Simulation summary

polar orthorhombic (Pca21) ZrO2 with Sr on 3.12% of the cation sites and compensating vacancies on 1.56% of the O sites, stress-free, one quasi-random Zr31SrO63 cell by DFT-LDA (remark: not checked against measurements) -> bulk modulus (Voigt–Reuss–Hill average) 214 GPa, arithmetic mean of the Voigt and Reuss shear moduli 102 GPa
monoclinic (P21/c) HfO2 with Ca on 9.38% of the cation sites and compensating vacancies on 4.69% of the O sites, stress-free, one quasi-random Hf29Ca3O61 cell by r2SCAN+rVV10 (remark: not checked against measurements) -> bulk modulus (Voigt–Reuss–Hill average) 178 GPa, arithmetic mean of the Voigt and Reuss shear moduli 89 GPa
polar orthorhombic (Pca21) HfO2 with Eu on 6.25% of the cation sites and compensating vacancies on 1.56% of the O sites, stress-free, one quasi-random Hf30Eu2O63 cell by DFT (PBEsol) (remark: not checked against measurements) -> bulk modulus (Voigt–Reuss–Hill average) 209 GPa, arithmetic mean of the Voigt and Reuss shear moduli 102 GPa
monoclinic (P21/c) HfO2 with Ba on 9.38% of the cation sites and compensating vacancies on 4.69% of the O sites, stress-free, one quasi-random Hf29Ba3O61 cell by r2SCAN+rVV10 (remark: not checked against measurements) -> bulk modulus (Voigt–Reuss–Hill average) 158 GPa, arithmetic mean of the Voigt and Reuss shear moduli 82 GPa
HfO2 in the polar orthorhombic Pca2_1 structure with Al replacing 12.5% and Si replacing 6.25% of the cations, charge-balanced by vacancies on 3.12% of the O sites, cell and ions relaxed to zero stress, single Hf26Al4Si2O62 SQS cell by HSE06 hybrid DFT (remark: not checked against measurements; the polar phase is strongly distorted; uncertain, as one strain is very soft) -> bulk modulus (Voigt–Reuss–Hill average) 168 GPa, arithmetic mean of the Voigt and Reuss shear moduli 69 GPa
polar o-HfO2 with 18.8% of the cations replaced by Sc and 4.69% of the O sites left vacant as compensation, cell and ions relaxed to zero stress, single Hf26Sc6O61 SQS cell by DFT-LDA (remark: not checked against measurements; the polar phase is strongly distorted; a more distorted form of the stress-free polar phase is lower) -> bulk modulus (Voigt–Reuss–Hill average) 196 GPa, arithmetic mean of the Voigt and Reuss shear moduli 85 GPa
cation–anion codoped Pca2₁ Hf0.5Zr0.5O2 (Nb on 6.25% of cation sites, N on 3.12% of anion sites), cell and ions relaxed to zero stress, single Hf15Zr15Nb2O62N2 SQS cell by DFT (PBEsol) (remark: not checked against measurements) -> bulk modulus (Voigt–Reuss–Hill average) 211 GPa, arithmetic mean of the Voigt and Reuss shear moduli 107 GPa
polar orthorhombic (Pca21) ZrO2 with Ca on 6.25% of the cation sites and W on 6.25% of the cation sites, stress-free, one quasi-random Zr28Ca2W2O64 cell by DFT-LDA (remark: not checked against measurements) -> bulk modulus (Voigt–Reuss–Hill average) 211 GPa, arithmetic mean of the Voigt and Reuss shear moduli 102 GPa
polar orthorhombic (Pca21) HfO2 with Sn on 6.25% of the cation sites, cell and ions relaxed to zero stress, single Hf30Sn2O64 SQS cell by r2SCAN+rVV10 (remark: not checked against measurements) -> bulk modulus (Voigt–Reuss–Hill average) 217 GPa, arithmetic mean of the Voigt and Reuss shear moduli 118 GPa
Co-doped, O-deficient tetragonal ZrO2 (P42/nmc) with Co on 9.38% of cation sites and compensating vacancies on 4.69% of O sites, cell and ions relaxed to zero stress, single Zr29Co3O61 SQS cell by r2SCAN+rVV10 (remark: not checked against measurements) -> bulk modulus (Voigt–Reuss–Hill average) 193 GPa, arithmetic mean of the Voigt and Reuss shear moduli 73 GPa
polar orthorhombic (Pca21) HfO2 with Ti on 25% of the cation sites, stress-free, one quasi-random Hf24Ti8O64 cell by r2SCAN+rVV10 (remark: not checked against measurements) -> bulk modulus (Voigt–Reuss–Hill average) 169 GPa, arithmetic mean of the Voigt and Reuss shear moduli 105 GPa
Hf0.5Zr0.5O2 in the polar orthorhombic Pca2_1 structure doped with Ge at 3.12% of cation sites and containing uncompensated O vacancies at 1.56% of O sites, cell and ions relaxed to zero stress, single Zr16Hf15GeO63 SQS cell by r2SCAN meta-GGA (remark: not checked against measurements) -> bulk modulus (Voigt–Reuss–Hill average) 197 GPa, arithmetic mean of the Voigt and Reuss shear moduli 105 GPa
polar o-Hf0.5Zr0.5O2 with 12.5% of the cations replaced by Tb and 3.12% of the O sites left vacant as compensation, cell and ions relaxed to zero stress, single Hf14Zr14Tb4O62 SQS cell by r2SCAN+rVV10 (remark: not checked against measurements) -> bulk modulus (Voigt–Reuss–Hill average) 209 GPa, arithmetic mean of the Voigt and Reuss shear moduli 90 GPa
polar orthorhombic (Pca21) HfO2 with Ce on 37.5% of the cation sites, cell and ions relaxed to zero stress, single Hf20Ce12O64 SQS cell by HSE06 hybrid DFT (remark: not checked against measurements; the polar phase is strongly distorted) -> bulk modulus (Voigt–Reuss–Hill average) 189 GPa, arithmetic mean of the Voigt and Reuss shear moduli 84 GPa
Hf0.5Zr0.5O2:(Y,Nb) in the polar Pca2₁ phase, on 12.5% and 12.5% of cation sites respectively, cell and ions relaxed to zero stress, single Hf12Zr12Y4Nb4O64 SQS cell by r2SCAN+rVV10 (remark: not checked against measurements) -> bulk modulus (Voigt–Reuss–Hill average) 196 GPa, arithmetic mean of the Voigt and Reuss shear moduli 105 GPa
polar o-Hf0.5Zr0.5O2 with 12.5% of the cations replaced by Y and 3.12% of the O sites left vacant as compensation, cell and ions relaxed to zero stress, single Hf14Zr14Y4O62 SQS cell by HSE06 hybrid DFT (remark: not checked against measurements) -> bulk modulus (Voigt–Reuss–Hill average) 200 GPa, arithmetic mean of the Voigt and Reuss shear moduli 90 GPa